In7As5Sb2 (R3m) by DFT (PBEsol) -> volume 30.0 Å³/atom
UIrSi (Pnma), +1.5% biaxial strain in the (001) plane by DFT (PBEsol) -> volume 17.5 Å³/atom